SrLa2Pt2 (P4/mbm) by DFT (PBE) => calculated density 8.96 g/cm3, energy above the convex hull of competing phases 61 meV/atom, atomisation energy per atom 5.10 eV/atom, density of states at the Fermi energy 0.85 per eV per atom